Calculated properties

compound; symmetry; functional; remark; result
tungsten trioxide (WO3); P2/c, #13; DD-r2SCANH with spin-orbit coupling; -; bandgap difference (lowest direct − fundamental, DD-r2SCANH) 0.00 eV
Sr4CdSi7; R3; DFT (r2SCAN); -; computed VBM–CBM gap 0.00 eV
KCuFe(PO4)2; P21/c; r2SCAN+U; -; B_0 79 GPa
InNi4O8; R-3m, #166; DFT (r2SCAN); the magnetic order is undecided; "maximum local magnetic moment 1.63 Bohr magnetons; μ_0M_s 0.00 T; absolute spin polarisation at the Fermi level 0.00 %"
O9Rb4Re2; C2/c, #15; r2SCAN0; -; volume per atom 18.5 Å^3/atom
BCuS4Sr; I-4, #82; harmonic phonons in HSE06 (with r2SCAN's Born charges); -; "first moment of the normalized HSE06 phonon DOS 266 1/cm; ZPE (HSE06) 49.5 meV/atom; minimum phonon frequency over cell-doubling q-points from HSE06 (negative values denote imaginary frequencies) 68 1/cm; maximum phonon frequency (HSE06) 655 1/cm; HSE06-calculated mean force constant of the copper sublattice 150 N/m; centroid of the Cu partial vibrational density of states (VDOS) in HSE06 173 1/cm"
Au2BaSnTe4; P-421c, #114; hybrid DFT (HSE06); -; computed direct band gap 1.65 eV
CaO4Sb2; C2/m, #12; DFT (r2SCAN); -; "ρ_calc 4.80 g/cc; energy above the convex hull of competing phases 2 meV/atom; E_coh 4.67 eV/atom"